Simulation summary

ordered ScGa0.5Al0.5O3 (#146) was studied in PBEsol+U (remark: doubtful), where its hole mass (harmonic mean over directions) equals 1.276 m_e.